First-principles data

Compound & System & Theory & Remark & Energy of the transition state less that on the clean surface, both relative to the gas [eV] \\
\hline
elementary step HCHO* ⟶ HCO* + H* on a Ru(0001) surface precovered with trimethylenemethane, C(CH2)3, at 2.9 nm⁻² & 1.02 nm² cell, tmm: trimethylenemethane & RPBE//rev-vdW-DF2 & - & 0.86 \\
Ir(acac)3* → Ir(acac)2* + acac* on CH$_{3}$-modified Ir(111) (CH$_{3}$ coverage 3.7 nm⁻²) & 1.61 nm² cell, acac: acetylacetonate & r2SCAN+rVV10//rev-vdW-DF2 & the same calculation in rev-vdW-DF2 missed its lab check on clean surfaces' barriers; the clean surface was searched harder than the layer; DFT didn't follow the whole path; the clean surface's value is doubtful & 0.62 \\